hydroxyl-covered anatase TiO2(001) with a terminal OH density of 4.7 × 10¹⁴ cm⁻², surface Ti atom (bonded to 5 O, and to O of the adsorbate; 1.5 Å below the adsorbate-free surface's top heavy atom) beside the adsorbed product of the step O-Ti(OtBu)3* + H2O → O-Ti(OH)(OtBu)2* + tBuOH (earlier: Ti(OtBu)4 binds at O-H and loses OtBu as tBuOH), θ = 0.78 nm⁻² by r2SCAN ΔSCF on r2SCAN+rVV10 geometries (remark: its lab check passed, but had no case like this; the real surface's full reconstruction is left out; its calibration, in a metal, may not carry over; the product may have lower forms; less sure for a transition metal in a compound) => core-level Ti 2p3/2 binding energy (from the vacuum level of the adsorbate-free surface, calibrated to one measured line) 463.40 eV